{"formula": "trigonal GaAl5", "sg": "P-3m1", "case": "neutral antisite Ga on the Al sublattice (Ga_{Al}) (site 1 of 3), Ga-rich environment, 24 atoms per supercell", "xc": "optB86b-vdW", "remark": "doubtful: it includes the strain energy of another functional's geometry", "formation energy E_f [eV]": 0.2}
{"formula": "rhombohedral LaHCl2", "sg": "R3m", "case": "ultrathin sheet, 3-layer slab", "xc": "r2SCAN+D3(BJ)-ATM+SOC", "computed minimum direct band gap [eV]": 4.756}
{"formula": "tetragonal PtPd5Ag4", "sg": "P4/mmm", "case": "Pd-site Ni (Ni_{Pd}) (site 1 of 3), sublattice concentration 1/20", "xc": "DFT-PBEsol", "remark": "doubtful", "net spin magnetisation per cell [μB]": 0.272}
{"formula": "monoclinic TaSn3SSe7", "sg": "Pm", "case": "ultrathin sheet, 1 layer thick", "xc": "r2SCAN+D3(BJ)", "average nearest-neighbor distance ⟨d_NN⟩ [Å]": 2.628, "vertical height h between the lowest and highest atoms [Å]": 3.243, "lattice parameter a [Å]": 3.719, "lattice constant b [Å]": 13.35}
{"formula": "Al", "sg": "Fm-3m", "case": "Ta substituting for Al, 1.85% Ta", "xc": "DFT-r2SCAN", "remark": "doubtful: the k-mesh, or the interpolation on it, may be too coarse", "doped-site bond distance d_avg, averaged over the 12 nearest neighbours [Å]": 2.806}
{"formula": "trigonal TiMo3S4Se4", "sg": "P3m1", "case": "neutral S vacancy (V_{S}) (site 1 of 4), 36-atom host supercell, chemical potentials taken from the elemental phases", "xc": "DFT (LDA)", "remark": "doubtful: it includes the strain energy of another functional's geometry", "formation energy E_f [eV]": 3.6}
{"formula": "tetragonal Co2AuS4", "sg": "I4_1/amd", "case": "Co-site Mn (Mn_{Co}), sublattice concentration 1/8", "xc": "DFT-PBEsol", "lattice parameter a [Å]": 6.784, "cell length c [Å]": 9.591, "doped-site bond distance d_avg, averaged over the 6 nearest neighbours [Å]": 2.294, "relative change in mean atomic volume [%]": 1.064}
{"formula": "trigonal ordered Rb0.5K2.5P", "sg": "P3m1", "case": "(11-20) surface plane, 11.3 Å thick layer", "xc": "vdW-DF-cx", "E_vac − E_CBM [eV]": 1.2}
{"formula": "orthorhombic ordered In0.75Ga0.25As", "sg": "Amm2", "case": "As-site S (S_{As}) (site 4 of 5), sublattice concentration 1/16", "xc": "DFT-PBEsol", "computed HOMO-LUMO energy gap ΔE_HL [eV]": 0.000}
{"formula": "K2NiF4-type potassium tetrafluorocobaltate(II)", "sg": "I4/mmm", "case": "(001) surface plane, 6.5 Å thick layer", "xc": "DFT (LDA)", "surface energy per unit area [J/m^2]": 0.3}
{"formula": "LaB2C", "sg": "R-3m", "case": "Ta substituting for La (3-fold site), 1 in 6", "xc": "r2SCAN+D3(BJ)-ATM+SOC", "remark": "doubtful: it includes the strain energy of another functional's geometry", "substitutional energy [eV]": 2.2}
{"formula": "RbLiZnO2", "sg": "I-4m2", "xc": "DFT-HSE06", "computed minimum direct band gap [eV]": 3.971}
{"formula": "orthorhombic ordered Hf5.5Zr0.5FeNi", "sg": "Amm2", "xc": "DFT-PBEsol", "formation energy [eV atom⁻¹]": -0.2}
{"formula": "orthorhombic barium manganese tetrafluoride", "sg": "Cmc2_1", "case": "(010) surface plane, 15.1 Å thick layer", "xc": "HSEsol", "remark": "not the ground state", "E_vac − E_CBM [eV]": 1.5}
{"formula": "triclinic Pb3CdSn3Te7", "sg": "P1", "case": "neutral antisite Pb on the Te sublattice (Pb_{Te}) (site 4 of 7), 28-atom host supercell, chemical potentials taken from the elemental phases", "xc": "r2SCAN-L", "remark": "doubtful: it includes the strain energy of another functional's geometry", "formation energy E_f [eV]": 2.0}
{"formula": "triclinic ordered V2Al0.5Ga2.5", "sg": "P1", "xc": "DFT-r2SCAN", "avg. distance from Ga to its 12 NNs [Å]": 2.751}